Simulation summary

Task: estimate the DFT-PBEsol result for the Zr vacancy on Al-terminated P6/mmm Zr4Al3(0001) (ideal cut, lowest-energy termination) (remark: not checked against measurements; its lowest form is Al vacancy plus Al on Zr's site).
Answer: effective formation energy E_f,eff at T = 300 °C, referenced to the stoichiometric bulk 3.04 eV